Simulation summary

baddeleyite (ZrO2), arsenic-on-zirconium substitution, in the q = -1 charge state | HSE06 | As–O interatomic distance (2 closest O neighbours) 1.82 angstrom | stretching force constant between arsenic and each of its 2 nearest oxygen atoms 11.4 eV/Å²